amorphous indium gallium zinc oxide with an atomic ratio of In:Ga:Zn = 4:1:1, In atom (with a share of the trapped electrons; neighbours O at 2.14, 2.18, 2.19, 2.19 and 2.38 Å; nearest metal In at 2.79 Å; 2.05 Å from the defect) at an O vacancy (charge 0; the missing O was bonded to 4 In; nearest metals In at 2.0 Å, In at 2.1 Å, In at 2.5 Å, In at 2.7 Å and Ga at 3.4 Å)
functional: HSE06 on r2SCAN geometries
remark: such values missed their lab check, which had only other elements; a learned potential made the glass
C_Q (e²qQ/h) of ¹¹⁵In: -89 MHz
η (EFG): 0.68